compound  symmetry  method  result
2H-CdI2  -  DD-RSH-CAM with spin-orbit coupling  offset of the lowest direct gap above the band gap calculated with DD-RSH-CAM 0.35 eV
hexagonal BaPt (10-10) surface  No. 194  r²SCAN  surface energy γ 0.60 J/m^2